{"compound": "KInNb2B4O12", "space_group": "Pc", "method": "r²SCAN", "incompressibility [GPa]": 37}
{"compound": "NiSb2", "space_group": "Pnnm", "method": "r²SCAN", "modulus of rigidity [GPa]": 49, "E-modulus [GPa]": 125}